DFT results

- Th2(CN2)N2 [P-3m1]: r2SCANh ΔE$_f$ -1.49 eV atom⁻¹
- LuZr$_2$O$_5$F [Imm2, no. 44]: r2SCANh magnetization M 0.00 Bohr magnetons per atom